Calculated properties

crystal & symmetry & case & method & remark & result \\
\hline
vitreous Nb$_{2}$O$_{5}$ & - & reaction Nb-O + NH3 → Nb-NH2 + H-O of one molecule with one Nb-O bond, at one 2.05 Å bond picked as typical, with the attacked Nb bonded to 7 O, and the leaving O to 2 Nb at an angle of 110° to the bond & r2SCAN+rVV10 & barely checked against measurements; a learned potential made the glass; other bonds change too; probably about 0.2 eV too low, to judge by coupled cluster on molecules; the search is unsure in glasses with a metal; includes the molecule's move from another atom, where it may react more easily; the attacked bond doesn't fully break & activation barrier (from the molecule's lowest state beside the bond) 2.08 eV \\
otherwise adsorbate-free GaSb(110) surface & - & reaction Al(CH3)2* → AlCH3* + CH3* (decomposition of an adsorbed fragment; the group's CH3 moves to a surface Ga atom that is bonded to its site, and its Al atom bonds to a surface Ga atom that is bonded to its site) at two bonded surface atoms (Ga-CH3 and Sb-Al(CH3)2), 1.58 nm² cell & RPBE//r2SCAN+rVV10 & r2SCAN+rVV10 missed its lab check on barriers; the surface rearranged as it relaxed & activation barrier (from the start of the path) 0.65 eV; reverse barrier 0.10 eV \\
ZrSiO4 & I41/amd & Ti on Si's site, with the pure elements as reservoirs & rev-vdW-DF2 with HSE06 band edges & not checked against measurements & formation energy with Fermi level in mid gap 0.12 eV; most stable charge with Fermi level in mid gap 0.00 e \\
near-interface Ga_Hf in an a-HfO$_{2}$/a-InGaZn$_{4}$O$_{7}$ stack & - & 6.0 Å into the amorphous HfO2 from interface 2, at a site bonded to 6 O & HISS & one site in one model; a metastable level in HSE06; involves a charge at which the stack's own anions bond to each other; a charge may be bound only by the small cell; the same calculation in HSE06 missed its lab check & transition level above valence band of amorphous InGaZn4O7 (+1/0) 2.70 eV \\
ring opening of adsorbed cyclo[CCHCHCHCH] to adsorbed CHCHCHCHC on the mixed Al/Ru-terminated RuAl(110) surface & - & - & rev-vdW-DF2 & not checked against measurements & reaction energy (each species adsorbed separately) -0.31 eV \\
hexagonal BN & - & interstitial H, net spin 0 μB at charge +1 and 1 μB at charge 0 & DFT-r2SCAN & one charge is never the lowest (negative U) & mass-weighted displacement ΔQ between the charge states (+1/0) 2.30 amu^½ Å; largest displacement of an atom between the charge states (+1/0) 0.57 Å \\
gaseous TeOBr2 & - & name: dibromooxotellurium & G0W0@ωB97X-D3(BJ)//ωB97X-D3(BJ) & not checked against measurements & binding energy of occupied level 8 (counted from the highest, with levels of like energy grouped) 13.9 eV; binding energy of occupied level 9 (counted from the highest, with levels of like energy grouped) 14.2 eV; binding energy of occupied level 10 (counted from the highest, with levels of like energy grouped) 19.8 eV; binding energy of occupied level 11 (counted from the highest, with levels of like energy grouped) 24.5 eV; binding energy of occupied level 12 (counted from the highest, with levels of like energy grouped) 25.2 eV; binding energy of occupied level 13 (counted from the highest, with levels of like energy grouped) 29.2 eV \\
amorphous In-Ga-Zn oxide (In:Ga:Zn = 1:3:2) & - & O atom (neighbours Ga at 1.93 Å (which has 4 O), Ga at 1.93 Å (4 O), Zn at 1.99 Å (4 O), Zn at 2.16 Å (4 O); 1.76 Å from the defect) at an O vacancy (charge +2; the missing O was bonded to 1 In, 1 Ga and 2 Zn; nearest metals Ga at 2.0 Å, Zn at 2.1 Å, Zn at 2.5 Å, In at 2.7 Å and Ga at 3.5 Å), 1 eV broadening, energy scale calibrated to ZnO's measured peak & LAK with a full core hole on r2SCAN geometries & such values missed their lab check; a learned potential made the glass; includes a lasting rearrangement of the glass & onset of the O K-edge absorption (where the cross-section reaches 0.25 Mb) 532.73 eV; centroid of the O K-edge absorption (over 528 to 548 eV) 538.63 eV; peak energy of the O K-edge absorption (1st of 3 peaks) 535.2 eV; peak energy of the O K-edge absorption (2nd of 3 peaks) 538.0 eV; peak energy of the O K-edge absorption (3rd of 3 peaks) 545.1 eV \\
substitutional N at the Si site near the interface between SiO$_{2}$ and the polar faces of 4H-SiC & - & 0.6 Å into the 4H-SiC from interface 2, the C face, (000-1), of 4H-SiC against SiO2, at a site bonded to 4 C & DFT-r2SCAN & one site in one model; includes a wider rearrangement of the stack; the same calculation in HSE06 missed its lab check & transition level above valence band of 4H-SiC (+1/0) 1.47 eV; transition level above valence band of 4H-SiC (0/-1) 2.11 eV \\
amorphous InZnO_x (In/Zn = 1/2) & - & O atom (bonded to 1 In and 3 Zn at 1.92 to 2.10 Å), defect-free, quenched sample 4 & DFT-r2SCAN & such values missed their lab check; a learned potential made the glass & quadrupole coupling C_Q of ¹⁷O 2.23 MHz; field-gradient asymmetry η 0.62 \\
bare (110)-oriented molybdenum surface & - & C atom (bonded to 3 H, and to 3 Mo of the surface) of intact adsorbed CH3, coverage 0.89 per nm² & PBEsol ΔSCF on r2SCAN+rVV10 geometries & not checked against measurements & core-level C 1s binding-energy shift (relative to C bonded to 4 H in gaseous CH4, after adding the adsorbate-free surface's work function) -1.80 eV \\
ClF$_{3}$ adsorbed on the hydroxylated (010) surface of β-Ga$_{2}$O$_{3}$ bearing 5.8 terminal OH/nm² and 5.8 bridging OH/nm² & - & coverage 0.73 per nm², intact & RPBE-D3//r2SCAN+rVV10 & not checked against measurements; partly dissociated, with a bond stretched by over 18%; at best metastable, as a reacted form is lower in r2SCAN+rVV10 & adsorption energy (negative if bound) -0.94 eV \\
the reaction SiCH3* + H* → CH4* + Si* on Si-terminated Mo5Si3(110) & - & - & harmonic transition-state theory on rev-vdW-DF2 & this method missed its lab check on barriers; a lower path, on which other bonds change too, may exist & log10 of the forward rate constant in s⁻¹ (200 °C, per site at unit coverages) -14.2; log10 of the forward rate constant in s⁻¹ (300 °C, per site at unit coverages) -9.4; log10 of the forward rate constant in s⁻¹ (400 °C, per site at unit coverages) -6.0; log10 of the backward rate constant in s⁻¹ (300 °C, per site at unit coverages) -4.1 \\
tetragonal GeO$_{2}$ & - & Mn atom occupying a Ge lattice site, charge 0, spin 3/2, about D2h symmetry, nucleus: Mn with 6 O at 1.88 to 1.91 Å, part of the defect and with the most spin & r2SCAN on HSE06 geometries & - & net spin on the atom (in its Voronoi cell) 2.797 electrons \\
the Si-terminated fluorite CoSi2(111) / 4 atomic planes of hcp Ti(0001) / Si-terminated fluorite CoSi2(111) junction & - & listed from the bottom up, matched at 7:12:7 surface cells, strained by up to 1.5%, each crystal's close-packed rows turned from the last one's by 11° then 11°, the two leads aligned & LDA + Landauer transport & the same calculation in r2SCAN missed its lab check on sharp joins of pure metals; an idealized interface; a layer is distorted or partly rebuilt; its magnetic state is unsure & specific resistance of one spin channel alone (spin up) 6.66 fΩ m²; specific resistance of one spin channel alone (spin down) 6.66 fΩ m² \\
initially bare Rh(111), after adsorbing 12.1 I per nm² & - & reaction I(g) → I(surface), 0.75 nm² cell & RPBE//r2SCAN+rVV10 & r2SCAN+rVV10 missed its lab check; a rebuilt layer, which a real surface needn't reach; r2SCAN+rVV10's magnetism here may be an artefact & mean reaction energy (from zero up to this coverage) -1.47 eV \\